When YNi4In [F-43m, no. 216] is calculated with DFT-PBE, the volume per atom is 14.7 Å3/atom.